Calculated properties

| Formula | Symmetry | Case | Functional | Conduction-band effective mass [m_0] |
|---|---|---|---|---|
| AlBN2 | #156 | ε_biax = +2% in the (0001) plane | GLLB-SC | 0.38 |
| GaB5N3Sb3 | C2 | at 1.5 GPa | PBE+D3(BJ) | 0.50 |
| lithium copper indium selenide (LiCuIn2Se4) | #82 | ε_biax = -0.5% in the (001) plane | PBEsol | 0.07 |
| potassium gold arsenide (K2AuAs) | #63 | ε_biax = +2% in the (001) plane | PBEsol | 0.26 |